Ru(0001) covered by a quarter monolayer of hcp-hollow O in a (2×2) structure, band of the bend of CH bonded to two C and Pt (mixed with the rock of CH3 bonded to Pt; the 5th highest in wavenumber of 5 such; 3 modes per cell) at the reacting site after the step Pt(MeCp)Me3 → C9H15Pt* + H* (Pt(MeCp)Me3 dissociates at a C-H bond of the ring's methyl), 1.0 nm² surface cell / GGA-PBEsol (remark: not checked against measurements; the product may have lower forms) / surface-normal component of the infrared intensity per cell: 13 km/mol
CoSi [#198], self-supporting film (orientation (111), thickness 0.76 nm), top surface Co-terminated (cut 0.71 Å above the next Si layer), bottom surface different, 12 atomic layers, ordered O coverage of 3 nm⁻² on top only, 300 K, I ∥ [10-1], atomic-sphere projected / r²SCAN (remark: magnetic here, unlike the bulk, perhaps spuriously; functionals differ widely on its moments; very sensitive to the Fermi level) / proportion of the total ballistic conductance G_bal in atomic plane 12 from the top (a plane of silicon): 3.2 %
SiH2I2* → SiHI2* + H* on Si-terminated C54-TiSi2(111) with preadsorbed N(CH3)2 at 3.7 nm⁻², supercell area of 1.36 nm² / harmonic transition-state theory on optB88-vdW//rev-vdW-DF2 (remark: the same calculation in rev-vdW-DF2 missed its lab check on clean surfaces' barriers) / log10 of the unblocked reaction probability per gas-surface encounter at 300 °C (no blocking by the layer): -6.9
Ni3Si [#221], Zn interstitial migration / optB86b-vdW on r²SCAN geometries (remark: not checked against measurements) / migration barrier within the (001) plane: 0.68 eV / activation energy for migration in three dimensions: 1.20 eV / dissolution energy of Zn at the rate-limiting saddle point (reference: bulk zinc): 4.22 eV / energy of the true interstitial relative to the lowest-energy configuration, in which it occupies a host site: 0.57 eV / diffusion barrier between interstitial sites, excluding paths that rest on a host atom's site: 0.98 eV
HfO2(-111) (monoclinic, chlorinated surface, 9.2 Cl/nm²), ligand transfer Cl* + CF3COOH → CF3COO* + HCl, which hands CF3COO to a top Hf atom (originally bonded to 4 O and 3 Cl), 1.31 nm² supercell / r²SCAN+rVV10 (remark: a far lower form of the product probably exists; includes the strain of a crowded layer; the product has a lower form) / zero-point energy correction to the reaction energy, from separated reactants to separated products: -0.14 eV
Ga-doped BaZrO3 perovskite with 1 Ga on Zr sites and 1 interstitial hydrogen per 8 f.u., minimum-energy configuration among those sampled, fully optimized, P1 symmetry, a ≤ b ≤ c in pseudocubic notation / LDA (remark: the same calculation in r2SCAN+rVV10 missed its lab check) / frequency of the soft mode polarized along a: 118 1/cm / soft-mode frequency along the b axis: 131 1/cm / soft-mode frequency ωs in the c direction: 108 1/cm / soft-mode share of the a-axis lattice permittivity: 0.19 / soft-mode fraction of the ionic dielectric tensor component ε_ion,bb: 0.18 / soft-mode share of the c-axis lattice permittivity: 0.18
SiH3Cl* → SiH3* + Cl* on the Ni-terminated (100) surface of δ-Ni2Si (b < a < c setting) with 2.9 PF3/nm² preadsorbed, supercell area of 1.05 nm² / harmonic transition-state theory on r²SCAN+rVV10//rev-vdW-DF2 (remark: the same calculation in rev-vdW-DF2 missed its lab check on clean surfaces' barriers; the layer rearranges into a higher form than its reference, and a lower one may exist; the barrier may be too high, as the path starts above the reactants' lowest state) / log10 of the reverse rate constant in s⁻¹ at 300 °C, per site at unit coverages: 2.7
cleavage of hydrogen from surface-bound CH3CH2CH2C, with CH3CH2CHC and H both staying adsorbed, on Ni2Al3(10-11) terminated by aluminum / rev-vdW-DF2 (remark: this method missed its lab check) / ETS − EIS, with the adsorbed reactant as initial state: 1.10 eV
bare TiN(100), one impact of a neutral 25 eV F atom, incident along the normal, aimed at a point 0.1 Å from the highest Ti atom, on a line that passes 0.10 Å from Ti 0.2 Å below the top and 0.10 Å from N 2.2 Å below the top, slab at 0 K, depths below the host's highest atom, negative above it / r²SCAN molecular dynamics (remark: one trajectory, not a mean) / slab KE at t = 0.5 fs: 0.00 eV / slab KE at t = 4.2 fs: 0.03 eV / slab KE at t = 7.9 fs: 0.14 eV / slab KE at t = 12.5 fs: 1.69 eV / slab KE at t = 13.3 fs: 4.20 eV / slab KE at t = 21.5 fs: 14.47 eV
wurtzite GaN [P63mc], As on N's site next to P on N's site, charge +1, C1 symmetry, local vibrational mode: the highest of 3, in a phonon gap / r²SCAN / kinetic energy distribution (KED) fraction for the P atom in the defect: 0.76 / fraction of the mode's kinetic energy on a Ga atom 2.21 Å from the defect's P atom: 0.09 / fraction of the mode's kinetic energy on a Ga atom 2.22 Å from the defect's P atom: 0.09 / angle of the mode eigenvector to the crystallographic c axis at the defect's phosphorus atom: 36 degrees
bare Al(111) surface, ordered monolayer of the amine C12H27N (R-NH2 → RNH2*, R = dodecyl), 3.63 × 10¹⁴ molecules/cm², 1 per cell / BEEF-vdW on rev-vdW-DF2 geometries (remark: not checked against measurements) / work function of the surface without the monolayer: 4.28 eV
Ge4Se3S [#2], Ti substitutional on Ge (Ti_{Ge}), ordered alloy, 2i site coordinated by 1 S and 2 Se, mean distance 2.53 Å / HSE06 (remark: this method missed its lab check on levels) / ZPL energy for electron capture by the +1 charge state: 0.85 eV